With ωB97M-V//ωB97X-D3(BJ), we obtain for the gas-phase dissociative ionization e⁻ + FeCpEt(CO)2 → FeEt(CO)2 + Cp⁺ + 2 e⁻ (remark: not checked against measurements) a thermochemical threshold at 0 K of 11.56 eV.

With HISS, we obtain for Sc_{C} in cubic diamond (C) (net spin moment: 1 μB for charge 0, 0 μB for charge -1) (remark: such values missed their lab check) a photoluminescence linewidth at 0 K for recombination of a conduction-band electron with the defect in charge state 0 of 0.16 eV and a free-to-bound emission linewidth at 0 K (hole capture in charge state -1) of 0.21 eV.

Calculations on an ordered monolayer of the thiol C6HF5S (R-SH → RS* + ½ H2, R = pentafluorophenyl) on clean Al(111) single-crystal surface (2-molecule cell, 3.63 molecules/nm²) with r2SCAN+rVV10 on rev-vdW-DF2 geometries (remark: not checked against measurements) yield a substrate workfunction (WF) before SAM deposition of 4.19 eV.

Calculations on the Sc_{Si}–F_{i} complex in 4H-SiC (4H polytype, charge +1, spin 1/2, on the quasi-cubic site of Si, about Cs symmetry, nucleus: F with 1 C at 1.45 Å and 1 Sc at 1.88 Å, part of the defect, 2.48 Å from the atom with the most spin) with PBEsol on HSE06 geometries (remark: in a test radical the isotropic part was over 25% off the all-electron value) yield a Fermi contact hyperfine constant for ¹⁹F of 69.8 MHz and an axial component b of the fluorine-19 hyperfine interaction (A∥ = a_iso + 2b) of 22.6 MHz.